At the GGA-PBEsol level, a Ba2LaTaO6(010) slab (C2/m) (6.1 Å thick film) shows a mean distance to the nearest neighbour of 2.127 Å, a distance between the film's outermost nuclei of 4.852 Å and a shortest distance between two atoms of 1.848 Å.
According to GGA-PBEsol, the (10-11) surface of AgAl4 (R-3m) (10.0 Å film) has a mean distance to the nearest neighbour of 2.689 Å, a distance between the film's outermost nuclei of 8.842 Å and a shortest distance between two atoms of 2.659 Å.
According to GGA-PBE, GeSi5 (Imm2) has a calculated smallest direct gap of 1.092 eV.
At the PET-MAD-S 1.6 (machine-learned potential) level, a neutral Te-on-Pb antisite (TePb) (site 2 of 4) in Pb4CdSTe4 (Cm) (30-atom simulation cell, with respect to the elemental phases) shows a formation energy of 2.10 eV.
At the GGA-PBE level, MgPbC2N4 (C2/m) shows a calculated widest gap near the Fermi level of 0.975 eV and a calculated gap between filled and empty levels of 0.975 eV.
At the GGA-PBEsol level, zinc-blende GaP (F-43m) shows a lattice constant a of 5.439 Å. Experimentally, it has a = 5.45 Å (300 K).
According to optB86b-vdW, a MgZnO2(11-20) slab (P3m1) (8.2 Å thick film) (remark: doubtful: it includes the strain energy of another functional's geometry) has a surface energy of 1.41 J/m².
At the LDA level, the (101) facet of thallium monoselenide (TlSe) (I4/mcm) (5.2 Å thick film) shows an ionization potential of 4.75 eV.
According to r²SCAN, the (001) surface of rutile GeO2 (P42/mnm) (7.2 Å film) has a surface energy of 2.45 J/m².
At the GGA-PBEsol level, an In atom occupying a Ta lattice site (InTa) (site 1 of 4) in TaSiC2 (P3m1) (1-in-12 replacement) shows a substitution energy of 1.06 eV.
At the r²SCAN level, the neutral In vacancy (VIn) (next to 2 As and 2 P) in In4P2AsSb (Amm2) (32-atom supercell) shows a mean outward shift of the defect site's first shell of neighbours of -0.199 Å and a largest shift of a host atom of 0.285 Å.
According to optB88-vdW, the (10-10) surface of Ta2ZrN3 (P-62m) (13.7 Å film) has a density of states within about 0.2 eV of the Fermi level of 0.357 states/eV per atom.
According to GGA-PBEsol, a slab cut parallel to the (001) plane of TiRuSi (ca. 7 Å thick, in the ordered crystal's own setting) has a work function of 3.42 eV.
At the GGA-PBE level, the neutral Al vacancy (VAl) in Ti2GaAl (Cmmm) (32-atom supercell) shows a mean outward shift of the defect site's first shell of neighbours of -0.009 Å and a largest shift of a host atom of 0.052 Å.
According to HSE06, a wurtzite indium nitride(10-10) slab (P63mc) (15.5 Å thick film) has a calculated smallest direct gap of 0.767 eV. When bulk InN (wurtzite, P63mc) is measured, the band gap is 0.69 eV (298 K).
According to HSE06@PBE, a Ga3As2Sb(100) slab (Imm2) (6.2 Å thick film) has a calculated band gap of 0.66 eV.
According to HSE06@PBE, a neutral S vacancy (site 4 of 6) in WMo2S6 (Cm) (27-atom cell) has a calculated widest gap near the Fermi level of 0.916 eV and a calculated gap between filled and empty levels of 0.916 eV.
At the GGA-PBEsol level, O substituting for N (next to 4 Hf, 1 Ti and 1 Zr) in Hf2ZrTiN4 (Cmmm) (6.25% O) shows a lattice constant a of 6.281 Å, a lattice constant b of 8.890 Å, a lattice constant c of 3.145 Å, a mean distance from the doped site to its 6 nearest neighbours of 2.286 Å and a change in volume per atom of 0.038 %.
At the GGA-PBEsol level, reidite (zirconium silicate) shows a density of 5.181 g/cm³, a mean distance to the nearest neighbour of 1.740 Å, a lattice constant a of 4.739 Å, a lattice constant c of 10.46 Å and a mean distance from Si to its 4 nearest neighbours of 1.660 Å. When it is measured, the density is 5.16 g/cm³ (reidite, scheelite type) and a = 4.734 Å (scheelite).
At the GGA-PBEsol level, Pb substituting for Al (next to 1 Ag and 4 Al) in La2AuAgAl6 (Cmm2) (1 in 18) shows a density of states within about 0.4 eV of the Fermi level of 0.277 states/eV per atom.
At the PET-MAD-S 1.6 (machine-learned potential) level, AuGaAl (R-3m) shows a volume of 18.5 Å³ per atom.
According to revPBE, the (111) surface of Na2Te (Fm-3m) (8.2 Å film) (remark: doubtful: it includes the strain energy of another functional's geometry) has a surface energy of 0.12 J/m².
According to r²SCAN, a neutral Ge vacancy (site 2 of 2) in Ge3SiO8 (C2) (24-atom cell) has a mean outward shift of the defect site's first shell of neighbours of -0.457 Å and a largest shift of a host atom of 1.530 Å.
According to r2SCAN+rVV10, a Hg atom occupying an Al lattice site (HgAl) in In2GaAlO6 (R3) (1-in-4 replacement) has a net spin moment of the cell of 1 μB and a largest spin moment on one atom of 0.192 μB.
According to GGA-PBE, a fcc iridium(111) slab (8.9 Å thick film) has a surface energy of 2.20 J/m².
At the GGA-PBE level, Li2BrCl (P4/mmm) shows an elastic Debye temperature of 313.5 K.
At the GGA-PBEsol level, Mg3Cu2Ag3 (C222) shows a formation energy of -0.10 eV per atom.
According to LDA, Hf3SnSe8 (P-3m1) (remark: doubtful: it includes the strain energy of another functional's geometry) has an energy of mixing from SnSe2 and HfSe2 in the P-3m1 structure of 46.03 meV/atom.
At the GGA-PBEsol level, the (11-20) facet of lithium gallium selenide (LiGaSe2) (R3m) (12.2 Å thick film) shows a calculated band gap of 0.86 eV. Experiment gives bulk LiGaSe2 (Pna21) a band gap of 3.34 eV (single crystal, 298 K).
According to SCAN, a Na3HF2(100) slab (C2/m) (10.0 Å thick film) (remark: doubtful: it includes the strain energy of another functional's geometry) has a surface energy of 0.62 J/m².
At the GGA-PBEsol level, a C40 chromium disilicide(0001) slab (4.2 Å thick film) (remark: doubtful) shows a surface energy of 2.22 J/m².
According to GGA-PBE, the neutral Hg vacancy (VHg) in laffittite (AgHgAsS3) (36-atom simulation cell, with respect to the elemental phases) (remark: doubtful: it includes the strain energy of another functional's geometry) has a formation energy of 2.15 eV.